Simulation summary

| crystal | system | functional | remark | energy relative to 0.75 perovskite BaTiO3 + 0.25 perovskite BaZrO3 [meV per formula unit] |
|---|---|---|---|---|
| perovskite-type BaTiO₃/BaZrO₃ superlattice with (001) interfaces | alternating layers 3 and 1 cation planes thick, mechanically free | DFT (LDA) | not checked against measurements | 45.4 |